Computed values

Ca2Fe3O8 in P-1 | r2SCAN+U | computed E_g 1.00 eV
K2NiF4-type Rb2NiF4 | r2SCAN+U | cell volume per atom 16.4 A^3/atom
magnesium osmium silicide MgOs2Si in Fm-3m | DFT-PBE | crystallographic density D_x 13.15 g cm⁻³ | energy relative to competing phases 228 meV per atom | atomization energy per atom 5.70 eV atom⁻¹ | Fermi-level density of states 0.67 per eV per atom
bismuth cadmium oxide BiCdO3 in P21/c | r2SCAN+D4 | formation enthalpy -1.21 eV atom⁻¹
LiYb2MgSn2 in P-6m2 | DFT-r2SCAN | magnetic moment per atom 0.00 μ_B/atom
Rb4SnSbI3 in P3m1 | DFT-HSE06 | computed E_g 0.50 eV
MgMn(CO3)2 in R-3, start: r²SCAN | spin-polarised G₀W₀@r2SCAN | G0W0 quasiparticle energy of the lowest unoccupied d level measured from E_C (r2SCAN start) 0.00 eV
sodium bismuth cadmium oxide Na3BiCdO5 in P-1, compare: mixture | DFT (LDA) | LDA equilibrium volume 12.38 A^3/atom | E_f (LDA) -1.573 eV atom⁻¹